First-principles data

crystal, case, theory, remark, "solution energy relative to hexagonal La₂O₃, H₂O and monoclinic ZrO₂ [eV per La]", doping-induced change in the vacuum level difference (dopant-side surface minus opposite surface) [eV]
unsupported 6-cation-layer (010) slab cleaved from ferroelectric o-ZrO₂ (Pca21), "polar along c, 2×1 lateral cell, bare faces, 1 La for Zr with 1 H at interstitial sites per 54 Å², at the first subsurface cation layer", r2SCAN+rVV10, not checked against measurements, -1.024, -0.07